DFT results

formula & symmetry & case & method & remark & isotropic hyperfine parameter a for ¹¹B [MHz] & A_dip(¹¹B) (A∥ = A_iso + 2A_dip) [MHz] \\
\hline
BN & F-43m & O_N-V_B pair, charge +1, spin 3/2, about C3v symmetry, nucleus: B with 4 N at 1.56 Å, 3.82 Å from the atom with the most spin, mean of 6 alike & HSE06 & a state with opposed spins is lower; not HSE06's ground state; in a test radical the isotropic part was over 25% off the all-electron value & 0.77 & 0.39 \\